{"compound": "interstitial H in a stack of monoclinic HfO2(001) between Ti3AlC(001) electrodes", "system": "8.5 Å from the electrode's outer plane at interface 1, in the monoclinic HfO2, 7.5×10¹³ per cm²", "method": "LAK", "remark": "one site in one model; far spins add noise; only one void was searched; not checked against measurements", "formation energy with the electron reservoir at the electrode Fermi level and H₂ molecules as the atomic reservoir [eV]": 0.55}
{"compound": "interstitial H in a stack of orthorhombic Hf0.5Zr0.5O2 between W(001) electrodes with 6.0 more O per nm²", "system": "in the electrode's outer plane at interface 1, 7.5×10¹³ per cm²", "method": "LAK", "remark": "one site in one model; not checked against measurements", "formation energy with the electron reservoir at the electrode Fermi level and H₂ molecules as the atomic reservoir [eV]": -0.21}
{"compound": "Al on Hf's site in a stack of monoclinic HfO₂(010) between W(110) electrodes", "system": "3.0 Å from the electrode's outer plane at interface 1, at a site bonded to 5 O, 9.4×10¹³ per cm²", "method": "LAK", "remark": "one site in one model; not checked against measurements", "defect formation energy, Fermi level at that of the electrode, fcc Al and hcp Hf references [eV]": 0.50}
{"compound": "interstitial O in a stack of orthorhombic Hf0.5Zr0.5O2 between TiN(111) electrodes", "system": "1.2 Å from the electrode's outer plane at interface 2, 6.3×10¹³ per cm²", "method": "LAK", "remark": "one site in one model; not checked against measurements", "formation energy with the electron reservoir at the electrode Fermi level and O₂ molecules as the atomic reservoir [eV]": -5.79}
{"compound": "O interstitial in a TiN(001)/monoclinic HfO₂(010)/TiN(001) stack", "system": "4.1 Å from the electrode's outer plane at interface 1, in the monoclinic HfO2, 9.4×10¹³ per cm²", "method": "r2SCAN", "remark": "one site in one model; includes another atom's leaving its site; includes a wider rearrangement of the stack; only one void was searched; not checked against measurements", "formation energy with the electron reservoir at the electrode Fermi level and O₂ molecules as the atomic reservoir [eV]": -6.33}
{"compound": "an O vacancy in a stack of amorphous Al2O3 between Mo(110) electrodes", "system": "3.7 Å from the electrode's outer plane at interface 1, in the amorphous Al2O3, at a site bonded to 3 Al, 8.9×10¹³ per cm²", "method": "r2SCAN", "remark": "one site in one model; includes a wider rearrangement of the stack; not checked against measurements", "formation energy with the electron reservoir at the electrode Fermi level and O₂ molecules as the atomic reservoir [eV]": 6.83, "O scavenging energy, site to electrode interstitial (negative if favorable) [eV]": 6.08, "relocation energy of oxygen from this site to the nearest interface (negative if favorable) [eV]": 2.32}
{"compound": "an O vacancy in a stack of amorphous HfO2 between TaN(001) electrodes", "system": "9.1 Å from the electrode's outer plane at interface 1, in the amorphous HfO2, at a site bonded to 4 Hf, 8.0×10¹³ per cm²", "method": "LAK", "remark": "one site in one model; not checked against measurements", "formation energy with the electron reservoir at the electrode Fermi level and O₂ molecules as the atomic reservoir [eV]": 6.12, "O scavenging energy, site to electrode interstitial (negative if favorable) [eV]": 5.01, "O scavenging energy with this site's O substituting at an already empty N site in the electrode (negative = energy gain) [eV]": 4.72, "relocation energy of oxygen from this site to the nearest interface (negative if favorable) [eV]": 0.85}
{"compound": "N replacing O in the TiN(001) / a-Al₂O₃ / TiN(001) stack", "system": "8.1 Å from the electrode's outer plane at interface 1, in the amorphous Al2O3, at a site bonded to 3 Al, 8.6×10¹³ per cm²", "method": "LAK", "remark": "one site in one model; includes a wider rearrangement of the stack; not checked against measurements", "defect formation energy at the electrode Fermi level, referenced to N₂ and O₂ molecules [eV]": 2.38}
{"compound": "O interstitial in a stack of monoclinic HfO₂(010) between two Pt(111) electrodes", "system": "1.9 Å from the electrode's outer plane at interface 2, 9.4×10¹³ per cm²", "method": "LAK", "remark": "one site in one model; run without spin; not checked against measurements", "formation energy with the electron reservoir at the electrode Fermi level and O₂ molecules as the atomic reservoir [eV]": -2.49}
{"compound": "N_O in Mo(110)/m-HfO₂(010)/Mo(110) (O excess of 5.6 nm⁻²)", "system": "1.7 Å from the electrode's outer plane at interface 1, at a site bonded to 2 Hf + 1 Mo, 9.4×10¹³ per cm²", "method": "LAK", "remark": "one site in one model; not checked against measurements", "defect formation energy at the electrode Fermi level, referenced to N₂ and O₂ molecules [eV]": 3.10}
{"compound": "interstitial F in a heterostructure of monoclinic ZrO₂(010) between TiN(001) electrodes carrying 5.5 extra O per square nanometre", "system": "10.8 Å from the electrode's outer plane at interface 1, in the monoclinic ZrO2, 9.2×10¹³ per cm²", "method": "r2SCAN", "remark": "one site in one model; only one void was searched; not checked against measurements", "formation energy with the electron reservoir at the electrode Fermi level and F₂ molecules as the atomic reservoir [eV]": -2.33}
{"compound": "Al on Hf's site in a stack of amorphous HfO2 and amorphous SiO2 between TiN(001) electrodes with 1.7 more O per nm²", "system": "2.4 Å from the electrode's outer plane at interface 1 (with the amorphous HfO2), at a site bonded to 1 N + 6 O, 8.6×10¹³ per cm²", "method": "HSE06", "remark": "one site in one model; a hybrid's energy for a metal is a doubtful reference; not checked against measurements", "defect formation energy, Fermi level at that of the electrode, fcc Al and hcp Hf references [eV]": 1.21}
{"compound": "F-substituted O site in an a-SiO₂ stack with W(110) electrodes on both sides and 1.8 more O per square nanometre", "system": "3.0 Å from the electrode's outer plane at interface 1, at a site bonded to 1 Si + 2 W, 8.8×10¹³ per cm²", "method": "PBEsol", "remark": "one site in one model; the defect moves or rebonds away from this site; includes a wider rearrangement of the stack; not checked against measurements", "defect formation energy at the electrode Fermi level, referenced to F₂ and O₂ molecules [eV]": -0.65}